Crystal; Space group; System; Method; Result
Cs2GeF2Cl4; I4/mmm; (100) surface, 10.5 Å film; DFT-HSE06; EA 2.97 eV
Mg2YPd; Cmcm; (001) surface, 4.1 Å film; DFT-r2SCAN; theoretical band-gap energy 0.00 eV